DFT results

| formula | theory | remark | calculated energy gap including band tails [eV] |
|---|---|---|---|
| amorphous Al55Si45 oxynitride with 24% N | HSE06 hybrid DFT | a learned potential made the glass | 4.533 |
| amorphous Si91La9 oxynitride with 6% N | HSE06 hybrid DFT | a learned potential made the glass | 5.107 |
| a-(SiO2)0.66(SrO)0.277(Al2O3)0.064 | HSE06 hybrid DFT | a learned potential made the glass | 5.363 |
| melt-quenched amorphous Si-Al-O (cation ratio Si:Al = 83:17) | HSE06 hybrid DFT | a learned potential made the glass | 6.050 |
| amorphous Si57Ta43 oxynitride with 11% N | HSE06 hybrid DFT | a learned potential made the glass | 3.972 |
| amorphous Al55Si45 oxide | HSE06 hybrid DFT | a learned potential made the glass | 5.444 |
| melt-quenched amorphous silicon yttrium oxide (Si0.64Y0.36O1.82) | HSE06 hybrid DFT | a learned potential made the glass | 5.918 |
| amorphous Si85Mg15 oxide | HSE06 hybrid DFT | a learned potential made the glass | 5.798 |